DFT results

When PtAu3 [C2/m] is calculated with r2SCAN, the unit cell dimension a is 5.898 angstrom, the cell parameter along the b axis is 5.898 angstrom and the cell parameter along the c axis is 8.318 angstrom. When BaSrAg2Zn2(11-20) [P-3m1] (4.6 Å slab) is calculated with r2SCAN (remark: doubtful), the near-Fermi-level density of states (DOS, window half-width ≈ 0.2 eV) is 0.521 states/eV per atom. When a Cd-on-In substitution (CdIn) in Bi2Te3-type diindium tritelluride (on 1 of 14 sublattice sites) is calculated with rVV10, the substitution energy E_sub is 0.23 eV. We ran PET-OMAD-S (machine-learned potential) on Cd4HgS2Se3 [Cm] and found that its bulk modulus is 54 GPa. We ran PBEsol+DMFT on Ni2GaS3 [Cc] and found that its largest screened d-shell local moment in the paramagnetic phase is 0.356 μ_B, its maximum equal-time d-shell moment is 1.089 μ_B and its m*/m_band is 1.872. When Ca2Pd2In3 [C2/m] is calculated with PBEsol, the Debye temperature (elastic) is 253.1 K. When Cs2Cd2SPo2(010) [C2/m] (7.1 Å slab) is calculated with r²SCAN+rVV10 (remark: doubtful: it includes the strain energy of another functional's geometry), the surface formation energy is 0.37 J/m^2. We ran PBEsol on a neutral Sb vacancy (site 1 of 4) in In6AlSb7 [Imm2] (28-atom cell) and found that its calculated energy separation between the highest filled and lowest empty states is 0.000 eV. When La2Se3 (lanthanum sesquiselenide) [R-3c] is calculated with PBEsol, the calculated widest band gap in the vicinity of the Fermi level is 2.229 eV and the calculated energy separation between the highest filled and lowest empty states is 2.229 eV. Measurements on La2Se3 (I-43d) find a band gap of 2.3 eV. When Cs2OsO2F4(010) [C2/m] (6.3 Å slab) is calculated with SevenNet-0 (machine-learned potential), the surface formation energy is 0.28 J/m^2. We ran vdW-DF2 on a neutral missing Y atom (VY) in a sheet of YHBrI (36-site supercell) (remark: doubtful) and found that its ionisation energy is 5.89 eV. We ran PBEsol on IrSiTe [P21/c] (remark: doubtful) and found that its me* is 0.83 m0. When the (001) face of BiNbO4 (bismuth orthoniobate) [I41/a] (8.4 Å slab) is calculated with HSE06, the CBM depth below vacuum is 3.86 eV. We ran r2SCAN on a neutral missing Hg atom (VHg) in Cd2HgSeTe2 [C2] (24-site supercell, all Δμ = 0 relative to the elemental phases) and found that its defect formation enthalpy ΔHf is 1.96 eV. When AmI2 (americium diiodide) [P21/c] is calculated with HSE06, the largest on-site spin moment is 6.721 μ_B. When the (001) surface of InTaO4 [C2/m] (19.9 Å film) is calculated with vdW-DF-cx, the calculated lowest direct bandgap is 2.932 eV.